Computed values

According to r2SCAN, Y2In3N5 in Cmc21 has a calculated density of 5.96 g/cm^3, an energy relative to the most stable decomposition products of 99 meV per atom and an E_coh per atom of 4.68 eV per atom. According to HSE06, rhombohedral Ra₂LaPaO₆ in R-3, #148 has a calculated minimum direct band gap of 5.26 eV.